Within DFT (r2SCAN), Mg substituting for W at the (112)[1-10] symmetric tilt grain boundary in C11b WSi2 (most stable site, one solute atom per 0.82 nm²) is found to have a shortest Mg-Si distance from the solute of 2.63 Å, a shortest Mg-W distance from the solute of 3.40 Å and a Mg solute Voronoi volume of 16.8 Å^3.